| crystal | symmetry | functional | volume [Å³ per atom] |
|---|---|---|---|
| SrAu2Te2 | No. 164 | rev-vdW-DF2 | 30 |